formula & space group & method & remark & Pugh's ratio B/G & vl [km/s] & vt [km/s] & average sound speed v_avg [km/s] & Debye temperature θD [K] & κph,min [W m-1 K-1] \\
\hline
AsCaO₆Sb & P3̄1c & r²SCAN & - & 1.89 & 6.45 & 3.59 & 4.00 & 514 & 1.4 \\
Ge₇Rh₅ & I4mm & r²SCAN & metallic, and in good metals electrons carry most of the heat & 2.57 & 5.25 & 2.66 & 2.98 & 351 & 0.92 \\
Ba3SnO & Imma & r2SCAN+rVV10 & - & 1.58 & 3.72 & 2.18 & 2.42 & 226 & 0.44 \\
SbSeY & I4/mmm & r2SCAN+rVV10 & metallic, and in good metals electrons carry most of the heat & 1.68 & 4.62 & 2.66 & 2.96 & 300 & 0.64 \\